Computed values

Formula & Symmetry & Theory & Result \\
\hline
CdHgZn2Te4 & I-4 & PET-OMat-S (machine-learned potential) & arithmetic mean of the Voigt and Reuss shear moduli 17.25 GPa; modulus of elasticity (Hill average) 44.95 GPa; stiffness matrix element C11 52.34 GPa; stiffness matrix element C12 31.28 GPa; stiffness matrix element C13 30.77 GPa; stiffness matrix element C33 51.09 GPa \\
MnFeCo2 & P4/mmm & MEAM (force field) & arithmetic mean of the Voigt and Reuss shear moduli 56.64 GPa; modulus of elasticity (Hill average) 154.9 GPa; ν$_{VRH}$ 0.367; isotropic aggregate V$_P$ 5.713 km/s; isotropic aggregate V$_S$ 2.618 km/s; Debye temperature derived from elastic moduli 389.3 K \\
Pt2Ni2GeSi3 & P4mm & PET-OMat-S (machine-learned potential) & arithmetic mean of the Voigt and Reuss shear moduli 48.83 GPa; modulus of elasticity (Hill average) 132.5 GPa; stiffness matrix element C11 165.1 GPa; stiffness matrix element C12 139.2 GPa; stiffness matrix element C13 127.9 GPa; stiffness matrix element C33 313.7 GPa \\
CsPtGe3 & I4mm & PET-OMat-S (machine-learned potential) & arithmetic mean of the Voigt and Reuss shear moduli 20.53 GPa; modulus of elasticity (Hill average) 50.07 GPa; stiffness matrix element C11 81.52 GPa; stiffness matrix element C12 39.60 GPa; stiffness matrix element C13 23.79 GPa; stiffness matrix element C33 20.20 GPa \\